DFT results

According to PBEsol, a (11-20) slab of trigonal Mg2Ag3In (P-3m1) (film 9.4 angstroms in thickness) (remark: doubtful) has a DOS near E_F (about ±0.2 eV) of 0.420 states/eV per atom.